First-principles data

crystal  space group  case  theory  remark  result
Cd-substituted wurtzite ZnO (4.17% cation-site substitution)  -  unstressed, disorder represented by a single Zn46Cd2O48 quasirandom cell  r²SCAN+rVV10  -  average effective coordination number of Zn 4.0; average bond distance of Zn to its bonded neighbors 1.968 Å; average effective coordination number of Cd 4.0; average bond distance of Cd to its bonded neighbors 2.164 Å; average effective coordination number of O 4.0; average bond distance of O to its bonded neighbors 1.972 Å
isolated Mo adatom on Co(0001) with 25% Ta in the top layer  -  -  transition-state theory on r²SCAN+rVV10 with RPBE's prefactor  not checked against measurements; the added element's arrangement is assumed; the prefactor is assumed, and may be tenfold off  surface exchange rate per path for the adatom at 25 °C 1.1e-11 s⁻¹; surface exchange rate per path for the adatom at 100 °C 6.6e-07 s⁻¹; surface exchange rate per path for the adatom at 250 °C 0.19 s⁻¹; surface exchange rate per path for the adatom at 400 °C 200 s⁻¹
surface reaction Mo(CH2CHCH2)(ads) + O(ads) → Mo(CH2CCH2)(ads) + OH(ads) on Mo(321)  -  -  rev-vdW-DF2  -  stretched C-H bond length in the TS geometry (bond breaking) 1.46 Å; H–O distance in the transition state, forming bond 1.23 Å; ν_imag of the transition state (magnitude, slab frozen) 1441 cm-1; q_Bader(ads) at the TS -1.42 e; ZPE correction to the forward barrier -0.16 eV
SiO2 on Si(001) under 1.5% biaxial compression  -  Si dangling bond (backed by three Si, a model of the Pb1 centre) near the interface, d_int = 1.0 Å (in Si, from interface #1)  r²SCAN  one site in one model; shallow levels aren't counted  equilibrium charge state for any Fermi level position in the Si gap 0.00 e
gas-phase reaction LaI2 → LaI + I  -  -  a collision-limit estimate on PBE0-D3(BJ)  not checked against measurements; a ground state's spin is unsure  log₁₀ of the upper-bound high-pressure-limit rate coefficient in s⁻¹ at 200 °C -25.7; log₁₀ of the upper-bound high-pressure-limit rate coefficient in s⁻¹ at 300 °C -18.6; log₁₀ of the upper-bound high-pressure-limit rate coefficient in s⁻¹ at 400 °C -13.6
amorphous indium gallium zinc oxide with an atomic ratio of In:Ga:Zn = 2:1:1  -  O atom (bonded to 1 In and 3 Zn; 3.12 Å from the defect) at an O vacancy (charge 0; the missing O was bonded to 1 In, 1 Ga and 2 Zn; nearest metals In at 1.5 Å, Ga at 1.8 Å, Zn at 1.8 Å, Zn at 2.8 Å and Ga at 3.7 Å)  LAK on r²SCAN geometries  such values missed their lab check; a learned potential made the glass  ¹⁷O quadrupole coupling C_Q (eQV_zz/h) 1.80 MHz
reaction cyclo[CH2CH2CH2CH2CH]* → cyclo[CH2CH2CH2CHCH]* + H* on Si-terminated hexagonal MoSi2(10-11)  -  -  r²SCAN+rVV10//rev-vdW-DF2  not checked against measurements  energy change of the surface reaction, each species adsorbed on its own -0.34 eV
gas-phase dissociative electron attachment e⁻ + SnMe3Cl → SnMe3 + Cl⁻  -  -  PBE0-D3(BJ)//ωB97X-D3(BJ)  not checked against measurements  thermochemical threshold Eth(0 K) 0.71 eV
beta-Si3N4  P6_3/m, hexagonal  Ta_{i}, most stable configuration of each charge state  DD-r²SCAN  the supercell may bias an open shell's anisotropy; not checked against measurements  slope of defect formation energy vs. (001) biaxial tensile strain, charge state +1, Fermi level at VBM -52 meV/%; strain sensitivity of the defect formation energy under [100] uniaxial tensile stress, signed minimum over orientations (q = +1, Fermi level at VBM) -66 meV/%; upper limit over orientations of the formation energy vs. tensile strain slope, uniaxial stress along [100], charge +1, Fermi energy at the valence band edge 16 meV/%
a shorted capacitor of tetragonal (P4mm) KNbO3 (001) between V(001) electrodes  -  17 cation planes thick, ending in NbO2, bcc V strained to fit the film, abrupt single-domain model  spin-polarized r²SCAN+rVV10 on geometries relaxed without spin  the same calculation in HSE06 missed its lab check; the electrode is strained by up to 5.8%; sensitive to spin; carriers spilled into the film in r2SCAN+rVV10, so barriers and fields reflect a pinned band edge, not the interface  electron barrier height for polarization directed away from the interface 0.37 eV; electron injection barrier at the electrode to which the polarization points -0.26 eV; p-type Schottky barrier with polarisation pointing away from the interface 1.61 eV; hole Schottky barrier height with polarization pointing toward the interface 2.24 eV
gaseous GaH2Et⁺  -  doublet, cation of: ethyldihydridogallium  ωB97X-D3(BJ)  -  centre-to-ligand Ga–H distance 1.532 Å; centre-to-ligand Ga–C distance 2.289 Å; smallest angle subtended at gallium by its carbon and hydrogen neighbours 102 degrees; maximum C–Ga–H valence angle 104 degrees; angle H-Ga-H 154 degrees
4H-SiC  -  Mo_{i}, net magnetization 3 μB (q = +3), 2 μB (q = +2)  HISS  the spin is unsure; such values missed their lab check  spectral width of the emission at T = 0 K (e⁻ capture, initial q = +3) 0.37 eV
SiH2CH3* → CH3* + SiH2* on Si-terminated tetragonal WSi2(112)  -  -  optB88-vdW//rev-vdW-DF2  not checked against measurements  energy change of the surface reaction, each species adsorbed on its own -0.36 eV
reaction Ru(C6H6)* + O* → Ru* + cyclo[CH(O)CHCHCHCHCH]* on Ru(10-11)  -  -  r²SCAN+rVV10//rev-vdW-DF2  this method puts whole depositions too far uphill  energy change of the surface reaction, each species adsorbed on its own 0.80 eV
Mn at the Σ9 (114)[1-10] symmetric tilt grain boundary in fcc Cu  -  substituting for Cu, 3.69 solute atoms per nm²  PBEsol + Landauer transport  the same calculation in r2SCAN missed its lab check on pure metals' clean boundaries; a lower structure may exist; what a magnetic solute adds depends strongly on the functional; may not be converged  AR_↑ 0.293 fΩ m²; spin-down RA product 0.690 fΩ m²
near-interfacial V_O defect with one N atom added, a-Al2O3 on a-InGa3Zn2O8  -  0.4 Å into the a-Al2O3 from interface 2  HSE  one site in one model; this method missed its lab check  a_iso (14N, atom with the most spin, q = +2) 22.2 MHz